[HSE] Hf3 Sc2 Zn6 Zr1 (I4mm, #107): formation enthalpy = -0.27 eV/atom
[HSE] B3 C1 Co2 La2 (P1, #1) (remark: doubtful: it includes the strain energy of another functional's geometry): formation enthalpy = -0.08 eV/atom
[r2SCAN+rVV10] LaPbSbO6 (P312) (remark: doubtful: it includes the strain energy of another functional's geometry): formation enthalpy = -2.09 eV/atom
[r²SCAN] Ca1 Mg3 Sr2 (P4/mmm, #123): formation enthalpy = -0.06 eV/atom
[r²SCAN] Mo1 N2 Zr1 (Pnma, #62): formation enthalpy = -1.29 eV/atom
[AM05] Ge1 Si1 Ti10 (C2/m, #12) (remark: doubtful: it includes the strain energy of another functional's geometry): formation enthalpy = -0.30 eV/atom
[r2SCAN+D3(BJ)] Mg2 S1 Se5 Zn4 (P3m1, #156): formation enthalpy = -1.05 eV/atom
[DFT-LDA] Al2 Ga2 P1 Sb3 (Pm, #6): formation enthalpy = -0.19 eV/atom
[r²SCAN] Fe1 Li1 O6 Sn2 (R3, #146): formation enthalpy = -1.87 eV/atom
[SevenNet-l3i5 (machine-learned potential)] NbMo3Al4 (I4mm): formation enthalpy = -0.23 eV/atom
[GGA-PBEsol] C3 N1 Si2 Ti8 (Cm, #8): formation enthalpy = -1.02 eV/atom
[vdW-DF-cx] Cu1 Ni4 (I4/m, #87) (remark: doubtful: it includes the strain energy of another functional's geometry): formation enthalpy = 0.03 eV/atom